{"formula": "interstitial H in amorphous InGaZnO4", "case": "charge -1, with H bonded to Zn at 1.75 Å, In at 2.10 Å, and 2.62 Å from the nearest O", "xc": "r2SCAN", "remark": "a learned potential made the glass; this method's wavenumbers just missed their lab check", "highest harmonic vibrational frequency of H [1/cm]": 1212, "QTAIM charge of H [e]": -0.49}